First-principles data

When tetragonal PdCuGa2 [P4/mmm] is calculated with r2SCAN, the mean atoms-in-molecules (AIM) basin volume for Pd is 16.8 Å³, the mean atoms-in-molecules (AIM) basin volume for Cu is 12.8 Å³ and the mean atoms-in-molecules (AIM) basin volume for Ga is 13.1 Å³. When NdMg3 [Fm-3m] is calculated with r2SCAN, the mean atoms-in-molecules (AIM) basin volume for Nd is 30.0 Å³ and the mean atoms-in-molecules (AIM) basin volume for Mg is 23.8 Å³. We ran r2SCAN+rVV10 on triclinic C8H11Cl2CuN2 [P-1] and found that its mean atoms-in-molecules (AIM) basin volume for N is 13.5 Å³, its mean atoms-in-molecules (AIM) basin volume for H is 5.4 Å³, its mean atoms-in-molecules (AIM) basin volume for Cu is 12.6 Å³, its mean atoms-in-molecules (AIM) basin volume for C is 9.8 Å³ and its mean atoms-in-molecules (AIM) basin volume for Cl is 30.2 Å³. When GdPt2InSi [P4/nmm] is calculated with r2SCAN, the mean atoms-in-molecules (AIM) basin volume for Gd is 17.3 Å³, the mean atoms-in-molecules (AIM) basin volume for Pt is 24.5 Å³, the mean atoms-in-molecules (AIM) basin volume for In is 19.2 Å³ and the mean atoms-in-molecules (AIM) basin volume for Si is 10.9 Å³. When monoclinic LaCuMnSe3 [P2_1/m] is calculated with r2SCAN, the mean atoms-in-molecules (AIM) basin volume for La is 21.8 Å³, the mean atoms-in-molecules (AIM) basin volume for Cu is 13.0 Å³, the mean atoms-in-molecules (AIM) basin volume for Mn is 12.6 Å³ and the mean atoms-in-molecules (AIM) basin volume for Se is 29.7 Å³. When tetragonal LaRuRhSi2 [I-4m2] is calculated with r2SCAN, the mean atoms-in-molecules (AIM) basin volume for La is 20.4 Å³, the mean atoms-in-molecules (AIM) basin volume for Ru is 19.3 Å³, the mean atoms-in-molecules (AIM) basin volume for Rh is 19.2 Å³ and the mean atoms-in-molecules (AIM) basin volume for Si is 15.0 Å³. We ran r2SCAN+rVV10 on monoclinic BaPdAuSb2 [P2_1/m] and found that its mean atoms-in-molecules (AIM) basin volume for Ba is 26.0 Å³, its mean atoms-in-molecules (AIM) basin volume for Pd is 22.3 Å³, its mean atoms-in-molecules (AIM) basin volume for Au is 24.8 Å³ and its mean atoms-in-molecules (AIM) basin volume for Sb is 26.0 Å³. When orthorhombic MgSn2Sb2 [Cmc2_1] is calculated with r2SCAN+rVV10, the mean atoms-in-molecules (AIM) basin volume for Mg is 7.9 Å³, the mean atoms-in-molecules (AIM) basin volume for Sn is 28.3 Å³ and the mean atoms-in-molecules (AIM) basin volume for Sb is 38.9 Å³. We ran r2SCAN on tetragonal Mg2Pd9Bi [P4/mmm] and found that its mean atoms-in-molecules (AIM) basin volume for Mg is 5.4 Å³, its mean atoms-in-molecules (AIM) basin volume for Pd is 17.9 Å³ and its mean atoms-in-molecules (AIM) basin volume for Bi is 18.2 Å³. When monoclinic Li3Cr2VO6 [C2/m] is calculated with r2SCAN+U, the mean atoms-in-molecules (AIM) basin volume for Li is 2.9 Å³, the mean atoms-in-molecules (AIM) basin volume for Cr is 7.5 Å³, the mean atoms-in-molecules (AIM) basin volume for V is 7.6 Å³ and the mean atoms-in-molecules (AIM) basin volume for O is 12.4 Å³. We ran r2SCAN on tetragonal HfIrAl5 [P4/mmm] and found that its mean atoms-in-molecules (AIM) basin volume for Hf is 16.5 Å³, its mean atoms-in-molecules (AIM) basin volume for Ir is 39.3 Å³ and its mean atoms-in-molecules (AIM) basin volume for Al is 12.4 Å³. We ran r2SCAN on tetragonal Hf2RuPdSb2 [I-42d] and found that its mean atoms-in-molecules (AIM) basin volume for Hf is 15.1 Å³, its mean atoms-in-molecules (AIM) basin volume for Ru is 21.8 Å³, its mean atoms-in-molecules (AIM) basin volume for Pd is 21.6 Å³ and its mean atoms-in-molecules (AIM) basin volume for Sb is 25.7 Å³.